Simulation summary

crystal & case & method & remark & result \\
\hline
thermal ALD of NiSi on Ni/Si-terminated NiSi(111) from Ni(iPr-amd)2, then SiH4, then H2 & doses: 10 Pa for 2 s then 100 Pa for 10 s then 100 Pa for 10 s, with 5 s purges, iPr-amd: N,N'-diisopropylacetamidinate & a mean-field microkinetic model on rev-vdW-DF2 (worse than guessing on published processes) & this model missed its lab check; growth from the precursor alone may be false; the precursor already loosens a ligand as it lands; the model has no sink for the precursor's carbon, so any that stays limits growth; no growth of NiSi, with solid SiC favoured; that may be false, as this functional puts deposition too far uphill; not yet steady & net Ni growth per cycle (100 °C) 0.0082 atoms/nm² \\
thermally activated (plasma-free) ALD of NiSi$_2$ on NiSi$_2$(111) with Si termination, half-cycles in the order Ni(CH$_2$CHCH$_2$)$_2$, SiH$_2$Cl$_2$ & doses: 10 Pa for 2 s then 100 Pa for 10 s, with 5 s purges & a mean-field microkinetic model on rev-vdW-DF2 (worse than guessing on published processes) & this model missed its lab check; growth from the precursor alone may be false; the model has no sink for the precursor's carbon, so any that stays limits growth; saturation is unsure, as dense layers rebuild the surface; no growth of NiSi2, with solid C favoured; that may be false, as this functional puts deposition too far uphill & net Ni growth per cycle (200 °C) 0.018 atoms/nm²; net Si growth per cycle (200 °C) 0.00 atoms/nm² \\
thermal ALD of Ni on Ni(111) from Ni(CO)4, then NH3, then H2 & doses: 10 Pa for 2 s then 100 Pa for 10 s then 100 Pa for 10 s, with 5 s purges & a mean-field microkinetic model on rev-vdW-DF2 (worse than guessing on published processes) & this model missed its lab check; may miss an oxide, with no Hubbard U; the model has no sink for the precursor's carbon, so any that stays limits growth; unlimited, CVD-like growth from an endless supply of gas & net Ni growth per cycle (100 °C) 3.4 atoms/nm²; net Ni growth per cycle (400 °C) 160000 atoms/nm² \\